First-principles data

Calculations on Y2CoGa3 in Cm with r2SCAN meta-GGA yield a mean distance from the Ga site to its first shell of neighbours of 2.462 Å.